First-principles data

Mg-Y-Pd-Al compound MgY₂Pd₃Al₄ (P4̄m2), neutral point defect Y_Mg, 40-atom supercell | SOGGA11 | near-Fermi-level density of states (DOS, window half-width ≈ 0.4 eV): 0.580 states/eV per atom
HfSbS₄, nanosheet | r2SCAN | near-Fermi-level density of states (DOS, window half-width ≈ 0.4 eV): 0.251 states/eV per atom
PdPtSn (P31m), neutral C interstitial, 27-atom cell | PBEsol | near-Fermi-level density of states (DOS, window half-width ≈ 0.4 eV): 0.295 states/eV per atom
Lu₄NO₃ (Pm3̄m) | HSE06 | near-Fermi-level density of states (DOS, window half-width ≈ 0.4 eV): 0.269 states/eV per atom